| Compound | Case | Functional | Remark | lg(k/s⁻¹) for passage over the barrier from the adsorbed state at 300 °C | lg(k/s⁻¹) for passage over the barrier from the adsorbed state at 400 °C |
|---|---|---|---|---|---|
| α-cristobalite SiO<sub>2</sub>(101) with a single-silanol density of 4.9 nm⁻² | reaction O-BF2* + H2O → O-BF(OH)* + HF (co-reactant's ligand exchange; following O-H* + BF3 → O-BF2* + HF; the grafted B is bonded to one O of the surface), simulation cell of area 1.63 nm² | transition-state theory on HSE06-D3(BJ)//r²SCAN+rVV10 | r2SCAN+rVV10 missed its lab check on barriers; the products lie above the transition state | 6.1 | 7.1 |